First-principles data

cubic strontium tin oxide [Pm-3m, cubic], [111] axis strained uniaxially by +2% by PBE -> mean electron effective mass 0.17 m_e